Calculated properties

| compound | case | method | distance from the gallium centre to a ligand hydrogen atom [Å] | Ga–N separation [Å] | bond angle ∠(H–Ga–N) [deg] |
|---|---|---|---|---|---|
| gaseous GaH(NH3)⁺ | doublet, cation of: amminehydridogallium | ωB97X-D3(BJ) | 1.581 | 2.105 | 106 |